Formula, Space group, System, Method, Remark, Result
MgCd3Se4, P-43m, -, MACE-MPA-0+D3(BJ) (machine-learned potential), -, bulk modulus 45 GPa
Ag3PSe4, Pmn2_1, "Bi_P, on 1 of 4 sublattice sites", PET-OMat-S (machine-learned potential), -, substitution energy 0.57 eV
CsGeBrI2, P1, "neutral Va_Cs, supercell size: 30 atoms", PBEsol, -, mean outward shift of the defect site's first shell of neighbours 0.050 Å; largest shift of a host atom 0.254 Å
Pt2Cu, Cmcm, -, r2SCAN, -, energy of formation -0.13 eV/atom
La2GeS5(100) surface, Pbam, 11.6 Å thick layer, optB88-vdW, -, work function 5.65 eV
Sc2PdAg, Fm-3m, "neutral Sc_Pd, 32-atom supercell, elemental reference states", PET-MAD-S 1.6 (machine-learned potential), -, defect formation energy 2.41 eV
GeSi6C, Pmm2, "neutral Si vacancy (site 4 of 6), 32-atom cell, from the pure elements", rev-vdW-DF2, doubtful: it includes the strain energy of another functional's geometry, defect formation energy 2.18 eV
Sc2GaAlN4, C2/m, -, PBEsol, doubtful, mean electron mass 0.43 m_e
Ru2RhCoAl4(11-20) surface, R3m, 6.2 Å thick layer, LDA, -, work function 4.96 eV
Ta3AlB8, P6/mmm, "Nb_Ta (site 1 of 2), on 1 of 12 sublattice sites", r2SCAN, -, substitution energy -0.24 eV
ZrTiSi4, P-1, "(010) surface, 10.0 Å film", HSEsol, doubtful: it includes the strain energy of another functional's geometry, surface energy 1.98 J/m2
Ti2VGe2(101) surface, P4/mbm, 10.8 Å thick layer, PET-OMat-S (machine-learned potential), -, surface energy 2.00 J/m2
Ta2Co2AlSb, I-42d, -, PBEsol, -, lowest optical phonon at the zone centre (negative if imaginary) 100.5 cm⁻¹
Sc2ZnSnN4, Pm, "neutral Va_Sn, supercell size: 32 atoms", HSE06, -, calculated gap between filled and empty levels 0.771 eV; largest spin moment on one atom 0.700 μB
Mg2Zn6S5Se3, P3m1, "Ga_Zn (site 3 of 6), on 1 of 18 sublattice sites", r2SCAN+D3(BJ), "doubtful: the moment doesn't fit the electron count, so bands are partly filled on this k-mesh", net spin moment of the cell 0.875 μB; largest spin moment on one atom 0.243 μB
Au4Ag3Sn2(100) surface, C2/m, 8.7 Å thick layer, r2SCAN, "doubtful: the cells may differ in a second way, such as a distortion that only some of them made, so their differences needn't come from the stated change", surface energy 0.63 J/m2